First-principles data

Crystal  Space group  System  lab value  Theory  Remark  Result
Sr2ScTaO6  P4/mmm  -  -  PW91  -  mean atomic volume 13.6 Å3/atom
Mg<sub>7</sub>Ta  Fm-3m, no. 225  -  -  EAM (force field)  -  G<sub>VRH</sub> 21.98 GPa; E<sub>Hill</sub> 57.49 GPa; elastic constant C<sub>11</sub> 64.58 GPa; elastic constant C<sub>12</sub> 42.59 GPa; elastic constant C<sub>44</sub> 34.84 GPa
In<sub>2</sub>SbBi  P4mm, no. 99  pressure: 1.5 GPa  -  optB86b-vdW  -  total DOS at the Fermi energy 0.292 states/eV per atom
Hf<sub>3</sub>Nb<sub>3</sub>C<sub>4</sub>  P3m1, no. 156  pressure: 8 GPa  -  vdW-DF-cx  -  electronic density of states near the Fermi level (within about 0.2 eV) 0.565 states/eV per atom
beta-carborundum  -  pressure: 5 GPa  SiC (3C, F-43m) at ambient pressure: band gap = 2.4 eV (indirect)  GW (G0W0@PBE)  -  computed E<sub>g</sub> 2.22 eV
Zr<sub>8</sub>N<sub>5</sub>  P-4m2, no. 115  -  -  PBEsol  -  E<sub>f</sub> -1.56 eV atom⁻¹
PbCd2SeTe2  Imm2  -  -  PW91  doubtful  directionally averaged hole effective mass (harmonic mean) 0.695 mₑ
CdZnSiO4  Imma  -  -  MACE-MPA-0 (machine-learned potential)  -  bulk elastic modulus 159 GPa